Calculated properties

GePbCSn (P-4m2), under biaxial strain of -2.4% in the (001) plane, other dimensions fixed by LDA (remark: doubtful) -> density of states N(E) averaged over approximately EF ± 0.2 eV 0.216 states/eV per atom